Calculations on AgNiCu2 [R-3m] with EAM (force field) (remark: without LO-TO splitting) yield an ω_max(Γ) of 262 cm-1.